Computed values

compound; symmetry; case; functional; m_e* [m₀]
C10H22Cl4Se2Sn; C2/c, no. 15; under 2 GPa pressure; TM; 3.23